Simulation summary

Compound; Space group; Case; Functional; Remark; Formation enthalpy [eV atom⁻¹]; measured
PdRuGe2; P2_1; -; MACE-MPA-0 (machine-learned potential); -; -0.34; -
MoZrSi4; Cmme; -; GGA-PBE; -; -0.40; -
As2Sn2O7; Fd-3m; -; r²SCAN; -; -1.15; -
VLiS2; C2/m; -; GGA-PBEsol; -; -1.17; -
AlGa2SbAs2; Imm2; -; MACE-MPA-0 (machine-learned potential); -; -0.29; -
ZrSi3C4; R3m; -; r2SCAN+rVV10; doubtful: it includes the strain energy of another functional's geometry; -0.18; -
cubic fluorite SnO2; -; -; SevenNet-0 (machine-learned potential); -; -1.45; SnO2 (cassiterite, P42/mnm): formation enthalpy = -2.01 eV/atom (298 K)
NiCo2Mn3Ge6; Cmmm; -; DFT-LDA; doubtful: it includes the strain energy of another functional's geometry; -0.23; -
Cd6HgTe7; R3m; -; RPBE; -; -0.44; -
Ti2HfBa3O9; P4mm; -; MACE-MPA-0 (machine-learned potential); -; -3.31; -
ordered Nb0.4Ta0.6C; R3m; -; AM05; doubtful: it includes the strain energy of another functional's geometry; -0.03; -
In7CCl12; R-3; -; PET-MAD-S 1.6 (machine-learned potential); -; -0.88; -
NbN; P6_3mc; -; revPBE; doubtful: it includes the strain energy of another functional's geometry; -0.64; NbN (phase not stated): formation enthalpy = -59 kcal/mol, or -1.28 eV/atom (298 K)
Sr2HfPbO6; P4/mmm; -; GGA-PBE; -; -2.49; -
CuAu-ordered GaAs0.5Sb0.5; -; -; MACE-MPA-0 (machine-learned potential); -; -0.23; -
Ti4CN3; C2/m; -; DFT-LDA; doubtful: it includes the strain energy of another functional's geometry; -1.88; -
ordered MgS0.875Se0.125; P3m1; -; MACE-MPA-0 (machine-learned potential); -; -1.40; -
LaAs; P6_3/mmc; started as wurtzite; SevenNet-0 (machine-learned potential); -; -1.33; LaAs (NaCl structure, Fm-3m): formation enthalpy = -73 kcal/mol, or -1.58 eV/atom
L12 AlCu3; Pm-3m; -; r²SCAN; -; -0.18; AlCu3 (phase not stated): formation enthalpy = -16.8 kcal/mol (298 K)
GaIn2Sb3; I-4m2; -; r²SCAN; doubtful: it includes the strain energy of another functional's geometry; -0.22; -
V9CoC6; I4/m; -; GGA-PBE; -; -0.32; -
TaSbO5; Pm; -; r²SCAN; doubtful: it includes the strain energy of another functional's geometry; -2.26; -
In3AsSb2; I-4m2; -; PBE+D3; -; -0.16; -
SnNi3; Fm-3m; -; GGA-PBE; -; -0.03; SnNi3 (MgCd3 type, P63/mmc): formation enthalpy = -24.6 kcal/mol (298 K)